* NaI, (110)-oriented film, approximately 11 Å thick: HSE06@PBE conduction band minimum below the vacuum level 2.10 eV
* alpha-quartz GeO2(0001) surface [P3221], film 5.8 angstroms in thickness: DFT (LDA) conduction band minimum below the vacuum level 6.53 eV
* WMoS3Se [Cm], freestanding sheet, 3L: DFT-PBEsol (remark: doubtful) conduction band minimum below the vacuum level 5.03 eV
* wurtzite CdS(10-10) surface, film 14.3 angstroms in thickness: DFT-PBEsol conduction band minimum below the vacuum level 4.60 eV [measured: CdS (P63mc): electron affinity = 4.5 eV]
* brizziite (NaSbO3), (10-11) surface, film 9.0 angstroms in thickness: PBE+D3(BJ) conduction band minimum below the vacuum level 4.50 eV
* CrBr3, freestanding sheet: vdW-DF2 conduction band minimum below the vacuum level 4.55 eV
* LaYO3 [P21/m], (010) surface, 3.8 Å film: DFT-PBEsol conduction band minimum below the vacuum level 1.45 eV
* GeSi2(1 0 0) surface [C2/m], 11.7-Å-thick slab passivated with hydrogen: DFT-PBEsol conduction band minimum below the vacuum level 3.67 eV
* 4H-GaSe, freestanding sheet, 2L: r²SCAN+D3(BJ) conduction band minimum below the vacuum level 3.80 eV [measured: GaSe (phase not stated): electron affinity = 3.35 eV]
* MgHf2O5 [Cmcm], (001) surface, 5.2 Å film: DFT-PBE conduction band minimum below the vacuum level 2.13 eV
* 4H-ZnS(11-20) surface [P63mc], film 7.7 angstroms in thickness: DFT-PBE conduction band minimum below the vacuum level 3.61 eV [measured: ZnS (cubic, F-43m): electron affinity = 3.9 eV (298 K)]
* corundum-type Ga2O3(0001) surface, film 11.2 angstroms in thickness: HSE06@PBE conduction band minimum below the vacuum level 3.63 eV [measured: Ga2O3 (C2/m): electron affinity = 4 eV (approximate)]
* HfNI [R-3m], sheet, 1 layer: PBE+D3(BJ) conduction band minimum below the vacuum level 4.00 eV
* InGaPAs(0 1 0) surface [Cm], film 8.3 angstroms in thickness: HSE06@PBE conduction band minimum below the vacuum level 3.71 eV
* ScGaN2(10-10) surface [R-3m], film 4.5 angstroms in thickness: DFT (LDA) conduction band minimum below the vacuum level 3.30 eV
* ε-In2S3(0001) surface, film 11.6 angstroms in thickness: HSE06@PBE conduction band minimum below the vacuum level 5.66 eV
* CaBe2As2 [P-3m1], (11-20) surface, 5.8 Å film: DFT-PBEsol conduction band minimum below the vacuum level 3.49 eV
* Ba3GaN3 [P63/m], (0001) surface, 8.5 Å film: DFT-PBEsol conduction band minimum below the vacuum level 2.36 eV
* Ga2TeSe [R3m], sheet, 3 layers: HSE06@PBE (remark: doubtful) conduction band minimum below the vacuum level 4.54 eV
* Si-I(1 1 1) surface, 15.8-Å-thick slab passivated with hydrogen: hybrid DFT (HSE06) conduction band minimum below the vacuum level 3.56 eV
* LiI, (110)-oriented film, ~10 Å thick, outermost Li replaced by Cu: DFT (LDA) conduction band minimum below the vacuum level 4.51 eV
* BiSbSe2Te [R3m], freestanding sheet, 1 layer thick: RPBE+D3 conduction band minimum below the vacuum level 4.66 eV
* CuPt-ordered InAlP2(11-20) surface [R3m], film 6.0 angstroms in thickness: HSE03 conduction band minimum below the vacuum level 4.75 eV
* wurtzite GaSb(11-20) surface, film 4.3 angstroms in thickness: DFT-PBEsol conduction band minimum below the vacuum level 3.86 eV [measured: GaSb (F-43m): electron affinity = 4.06 eV (approximate value)]
* 4H-Ge(0001) surface [P63/mmc], 20.0-Å-thick slab passivated with hydrogen: rSCAN conduction band minimum below the vacuum level 3.97 eV
* Al2PAs [R3m], (11-20) surface, 15.8 Å film: HSEsol conduction band minimum below the vacuum level 4.30 eV
* Pb4SnSe5(1 0 0) surface [I4/mmm], film 4.3 angstroms in thickness: DFT (LDA) conduction band minimum below the vacuum level 3.62 eV
* wurtzite ZnTe(10-10) surface, film 14.8 angstroms in thickness: DFT-PBEsol conduction band minimum below the vacuum level 3.55 eV [measured: ZnTe (zincblende, F-43m): electron affinity = 3.53 eV (300 K)]
* InGaO3 [R-3], (0001) surface, 18.8 Å film: PBE+D3 conduction band minimum below the vacuum level 4.41 eV
* ScZnAlO4 [R3m], (11-20) surface, 4.8 Å film: DFT-PBEsol conduction band minimum below the vacuum level 2.91 eV
* Ga3Te2Se, freestanding sheet: DFT-PBE (remark: doubtful) conduction band minimum below the vacuum level 3.79 eV
* CaCN2(11-20) surface [R-3m], film 3.7 angstroms in thickness: HSE06@PBE conduction band minimum below the vacuum level 1.64 eV